Calculated properties

formula, space group, case, functional, traction (at a rigid opening of 2.2 Å) [GPa]
MoSi2, No. 139, "cleavage along a (001) plane doped with Cr at Mo sites, C11b structure, 2.44 Cr per nm² or 1 per 4 primitive cells of the plane, charge-neutral cell, cleaved between atomic planes 1.33 Å apart, Si-terminated on both sides", DFT (r2SCAN), 5.10